Simulation summary

According to CCSD(T)//ωB97X-D3(BJ), the gas-phase dissociative electron attachment e⁻ + BCl2(NMe2) → BCl2 + NMe2⁻ (remark: not checked against measurements) has a 0 K thermochemical threshold energy of 4.89 eV.
According to CCSD(T)//ωB97X-D3(BJ), the gas-phase ion-pair formation e⁻ + GaH(OEt) → GaH⁻ + OEt⁺ (rearranged) + e⁻ (remark: not checked against measurements) has a 0 K thermochemical threshold energy of 8.56 eV.